ZrSiO4 (space group I41/amd), interstitial Li, in the growth that favours it most, with chemical potentials relative to the elements of -1.23 eV for Li | r2SCAN with HSE06 band edges (remark: a lower state may be missing; not checked against measurements) | ΔE_f(q = +1) with the Fermi energy at the VBM -3.34 eV | ΔH_f (E_F = E_VBM + E_g/2) -0.12 eV
oxidative-addition intermediate for RhCl(PF₃)₂(g) + H₂(g) → RhH₂Cl(PF₃)₂(g), spin singlet, original and newly formed bonds coexisting | PW6B95-D3(BJ)//ωB97X-D3(BJ) (remark: not checked against measurements) | enthalpy relative to the separated reactants at 298 K -39.4 kJ/mol
amorphous In-Ga-Zn-O (In:Ga:Zn = 4:1:1), In atom (bonded to 6 O; 2.87 Å from the defect) at interstitial H (charge +1; as a hydroxyl; nearest metals In at 2.7 Å, In at 2.8 Å, In at 2.9 Å, In at 3.0 Å and In at 3.1 Å) | r²SCAN (remark: such values missed their lab check, which had only other elements; a learned potential made the glass; includes a lasting rearrangement of the glass) | quadrupole coupling constant C_Q of ¹¹⁵In 227 MHz | asymmetry parameter of the nuclear quadrupole interaction 0.32
the gas-phase dissociation RuEt(CO)⁻ → RuEt⁻ + CO | ωB97M-V//ωB97X-D3(BJ) (remark: not checked against measurements; unsure, as CCSD(T) disagrees; a ground state's spin is unsure; spin-contaminated) | dissociation energy (T = 0 K) 2.18 eV